DFT results

Within GGA-PBEsol, RuAl2 [I4/mmm] is found to have a formation enthalpy of -0.65 eV/atom.
VWO5 [I4mm] was studied in WC, where its formation enthalpy equals -2.22 eV/atom.
GeC3O8 [C2] was studied in GGA-PBEsol, where its conduction-band effective mass equals 0.88 m_e.
GeSiO4 [C2] (at 4 GPa) was studied in r²SCAN+rVV10 (remark: doubtful), where its harmonic average of the effective mass of holes over crystal directions equals 3.394 m_e.